Computed values

## Ti2Cr (Cmcm), -1.5% biaxial strain in the (001) plane, other dimensions held
r²SCAN results
remark: without LO-TO splitting
maximum zone-center phonon frequency (no LO-TO splitting): 289 1/cm